Calculated properties

When a vacancy of O in monoclinic HfO2 (space group P21/c) (charge -1, spin 1/2, on the O site with 4 Hf at a mean 2.20 Å, about C1 symmetry, nucleus: Hf with 7 O at 2.04 to 2.26 Å, 5.75 Å from the atom with the most spin) is calculated with PBEsol on HSE06 geometries (remark: hardly checked against measurements for such a metal; the orbital term is left out, and may be large; the isotropic part lacks core polarization), the isotropic ¹⁷⁷Hf hyperfine coupling a is 21.5 MHz and the axial ¹⁷⁷Hf hyperfine coupling b (A∥ = a + 2b) is -0.65 MHz. When the lutetium rhodium boride LuRh3B2 (space group P6/mmm) is calculated with r²SCAN + Boltzmann transport (remark: this method missed its lab check; the mean free path is too short for Boltzmann transport to be reliable), the phonon-limited resistivity at 373 K (along a) is 114 μΩ cm, the phonon-limited resistivity at 373 K (along c) is 20.6 μΩ cm and the phonon-limited resistivity at 373 K (averaged over directions) is 45.4 μΩ cm. When gaseous MgH(OH) (name: hydrido(hydroxo)magnesium) is calculated with CCSD(T)//ωB97X-D3(BJ) (remark: not checked against measurements), the vertical ionization energy is 10.85 eV, the adiabatic ionization energy (the cation is rearranged) is 7.32 eV, the adiabatic electron affinity is 0.15 eV and the anion vertical detachment energy is 0.67 eV. We ran LAK on La on Hf's site in a stack of monoclinic HfO2(010) between TiN(001) electrodes (8.3 Å from the electrode's outer plane at interface 1, in the monoclinic HfO2, at a site bonded to 7 O, 9.4×10¹³ per cm²) (remark: one site in one model; not checked against measurements) and found that its formation energy at the electrode's Fermi level (against double hcp La and hcp Hf) is 0.77 eV. When atomic F adsorbed on Co/Si-terminated CoSi(100) is calculated with rev-vdW-DF2, the zero-point energy change on adsorption is 0.05 eV, the net Bader charge on the adsorbate is -0.86 e, the work function change on adsorption (one adsorbate per 1.17 nm²) is 0.24 eV and the highest harmonic wavenumber of the adsorbate is 582 cm-1. We ran DFT (PBEsol) on ZrO2:(La,F) in the polar Pca2₁ phase, 3.12% cation-site La and 1.56% anion-site F (stress-free, one quasi-random Zr31LaO63F cell, single domain, axis 1 the long one and 3 along the polarization as counted from fluorite) (remark: not checked against measurements) and found that its piezoelectric constant d33 is -2.7 pm/V, its piezoelectric constant d31 is -2.6 pm/V, its piezoelectric constant d32 is -2.8 pm/V, its piezoelectric constant d15 is -3.4 pm/V, its piezoelectric constant d24 is 9.9 pm/V and its piezoelectric constant d33,f of a clamped film (along c) is -4.54 pm/V. We ran ωB97M-V//ωB97X-D3(BJ) on the dissociation of gaseous SiBr2I⁺ into SiBrI and Br⁺ (remark: not checked against measurements) and found that its dissociation energy at 0 K is 6.36 eV. When an O atom (neighbours In at 2.10 Å (which has 5 O), In at 2.12 Å (6 O), In at 2.12 Å (5 O); 2.23 Å from the defect) at an O vacancy (charge +2; the missing O was bonded to 3 In; nearest metals In at 2.2 Å, In at 2.2 Å, In at 2.7 Å, In at 3.4 Å and In at 3.6 Å) in amorphous In-Ga-Zn oxide (In:Ga:Zn = 3:1:1) is calculated with HSE06 ΔSCF on r²SCAN geometries (remark: not checked against measurements; a learned potential made the glass; includes a lasting rearrangement of the glass; without the cell's charged background, about 0.2 eV higher per unit of positive charge), the core-level O 1s binding-energy shift (relative to its element's mean in the defect-free film) is 0.42 eV. When the surface reaction NH3_ads → NH2_ads + H_ads on Mo(110) with 12.5 × 10¹⁴ cm⁻² of preadsorbed NH (1.12 nm² cell) is calculated with optB88-vdW//rev-vdW-DF2 (remark: not checked against measurements), the reaction energy (each species adsorbed separately) is -0.41 eV. When gaseous EtSH (name: ethanethiol) is calculated with CCSD(T)//ωB97X-D3(BJ), the vertical ionization energy is 9.32 eV and the adiabatic ionization energy is 9.24 eV. We ran r2SCAN meta-GGA on a Zn atom (neighbours O at 1.92, 1.98, 1.99 and 2.03 Å; H at 1.71 Å; nearest metal Zn at 2.92 Å; 1.71 Å from the defect) at interstitial H (charge 0; as H on metal; nearest metals Zn at 1.7 Å, In at 2.2 Å, Ga at 2.7 Å, Ga at 3.1 Å and Ga at 3.2 Å) in am-InGaZnO4 (remark: a learned potential made the glass; the structure isn't a minimum in HSE06; this form is never the stable one in HSE06) and found that its net s spin on the atom (in its PAW sphere) is -0.015 electrons, its net p spin on the atom (in its PAW sphere) is -0.002 electrons and its net d spin on the atom (in its PAW sphere) is 0.103 electrons. When a graphene-supported single Fe adatom is calculated with r²SCAN+rVV10 (remark: functionals disagree on its spin), the distance to the nearest C atom (at the easiest hop's saddle) is 2.15 Å, the height above the clean surface's outermost atom (at the easiest hop's saddle) is 2.11 Å, the Bader charge (at the easiest hop's saddle) is 0.34 e and the magnitude of its Hirshfeld spin moment (at the easiest hop's saddle) is 4.07 μB. We ran r2SCAN meta-GGA on the recoil ejection of GeH2 from the surface of Si0.5Ge0.5(100)-(2×1), with one H on each dimer atom, then modified (added HCl: 4.9 per nm²) (kick along the outward normal to the group GeH2 as a whole, which has 1 Ge-Si and 1 Ge-Ge bonds to the surface and whose Ge lies 3.36 Å below the highest atom, 1.22 nm² cell at 0 K) and found that its length of its Ge-Si bond to the surface (before the kick) is 2.38 Å, its length of its Ge-Ge bond to the surface (before the kick) is 2.42 Å, its mean Ge-H bond length within the group (before the kick) is 1.54 Å and its total Bader charge of the group (before the kick) is -0.06 e. When a surface Ru atom (bonded to 9 Ru, and to 2 C of the adsorbate; 0.1 Å above the adsorbate-free surface's top heavy atom; one of 3 alike) beside intact adsorbed benzaldehyde on bare Ru(0001) (coverage 0.99 per nm²) is calculated with PBEsol ΔSCF on r²SCAN+rVV10 geometries (remark: its lab check passed, but had no case like this), the core-level Ru 3d5/2 binding energy (from the Fermi level, calibrated to one measured line) is 279.72 eV and the core-level Ru 3d5/2 binding-energy shift (relative to the substrate's own line) is -0.27 eV. We ran ωB97M(2)//PBE0-D3(BJ) on the gas-phase reaction YEtCl2 → YCl2 + Et (remark: not checked against measurements) and found that its bond dissociation enthalpy at 298 K is 268.2 kJ/mol. We ran r²SCAN+rVV10 on MoO2Cl2 adsorbed on a full inhibitor layer of pinacolborane (bound by HBpin + H* → BC6H12O2* + H2; 2.8 per nm²) on a-SiO2 with a surface OH coverage of 4.1 per nm² (1.45 nm² cell) (remark: one patch of a glass that a learned potential made; the reference layer relaxed to a lower form; the slab has a lower form) and found that its shortest distance from the molecule's Mo to an inhibitor's H is 2.95 Å, its height of the precursor's Mo above the undisturbed layer's top heavy atom is 0.3 Å and its net Bader charge of the adsorbed molecule is -0.01 e. We ran CCSD(T)//ωB97X-D3(BJ) on gaseous Al(EtCp) (name: (ethylcyclopentadienyl)aluminium) (remark: not checked against measurements) and found that its vertical ionization energy is 7.79 eV and its adiabatic ionization energy is 7.46 eV. When gaseous Ta(NtBu) (name: (tert-butylimido)tantalum) is calculated with ωB97M-V//ωB97X-D3(BJ), the Ta 5d share of the extra electron's orbital in the relaxed anion is 100 % and the root-mean-square radius of the extra electron's orbital in the relaxed anion is 1.4 Å. We ran ωB97X-D3(BJ) on gaseous Hf(OtBu)2⁻ (doublet, anion of: bis(tert-butoxo)hafnium) and found that its Hf-O distance (center to ligand) is 1.981 Å and its O-Hf-O angle is 178 degrees. We ran binary-encounter-Bethe (BEB) theory on Hartree-Fock orbitals with an ωB97M-V threshold on gaseous C3H6 (name: propene) (remark: not checked against measurements) and found that its electron-impact ionization rate coefficient (Maxwellian electrons, kT = 2 eV) is 1.7e-16 m³/s, its electron-impact ionization rate coefficient (Maxwellian electrons, kT = 3 eV) is 1.4e-15 m³/s, its electron-impact ionization rate coefficient (Maxwellian electrons, kT = 5 eV) is 9.3e-15 m³/s and its electron-impact ionization rate coefficient (Maxwellian electrons, kT = 10 eV) is 5.1e-14 m³/s. When the reaction Al(CH3)3(g) → Al(CH3)2* + CH3* (dissociative adsorption) at the two atoms of one dimer (bare As and bare As) on clean GaAs(001)-c(4×4)β (the dimer is the middle one of its block, 1.28 nm² cell) is calculated with RPBE//r²SCAN+rVV10 (remark: r2SCAN+rVV10 missed its lab check on barriers), the activation barrier (from the adsorbed state) is 1.63 eV, the transition-state energy (relative to the separated reactants) is 1.75 eV, the reverse barrier is 1.67 eV and the overall barrier (largest rise from any state to a later one) is 1.75 eV. When a free-standing θ-Al2O3(001) slab (C2/m) with 6 cation layers (indexed on a 11.8 × 2.9 × 5.6 Å cell, 2×1 cell, with 2 H2O taken up on each face per 34 Å² cell) is calculated with LDA on r²SCAN+rVV10 geometries (remark: the same calculation in r2SCAN+rVV10 missed its lab check), the surface energy (mean of both faces, relative to the crystal and free H2O at 0 K) is -0.44 J/m2 and the energy change from the bare film (per H2O taken up, negative if favorable) is -3.283 eV. When the reaction InCl3* + CO(g) → InCl3(CO)* at a top In atom (originally bonded to 5 O) on (111)-oriented bixbyite In2O3 with a clean surface (1.78 nm² cell) is calculated with rev-vdW-DF2//r²SCAN+rVV10 (remark: not checked against measurements; a state may be metastable; the last uptake includes an O atom's return to its site), the reaction energy of the ligand's uptake is 0.14 eV. We ran PBEsol ΔSCF on r²SCAN+rVV10 geometries on a surface Co atom (bonded to 9 Co, and to Si of the adsorbate; level with the adsorbate-free surface's top heavy atom; one of 3 alike) beside reacted SiH2I2 (split into SiH (on Co), H (on Co) and 2 × I (on Co)) on Co(0001) (clean surface) (coverage 1.19 per nm²) (remark: its lab check passed, but had no case like this; its calibration, in a metal, may not carry over; other products may be lower; about the mean of a spin-split line) and found that its core-level Co 2p3/2 binding energy (from the Fermi level, calibrated to one measured line) is 778.20 eV.